* alpha-Al2O3, silicon-titanium pair (Si(Al)–Ti(Al)): r²SCAN lowest energy found relative to the nearest pair (charge +2, 3.85 Å apart) 0.01 eV